formula; space group; method; volume [A^3/atom]
monoclinic CdMg₃S₈Zn₄; Pm; PET-OMAD-S+D3(BJ) (machine-learned potential); 20.5